First-principles data

InGaAlAs3 (Cm, #8), (010) surface, film thickness 4.2 Å by PBE+D3 => ionisation energy 5.26 eV
MgHg2S2Se (P3m1), (11-20) surface, 6.4 Å film by GGA-PBE => ionisation energy 5.75 eV
In2AlP2As (P3m1, #156), (11-20) surface, film thickness 8.3 Å by HSEsol => ionisation energy 5.78 eV
ScCoTe (F-43m), (110) surface, 6.3 Å film by GGA-PBEsol => ionisation energy 3.23 eV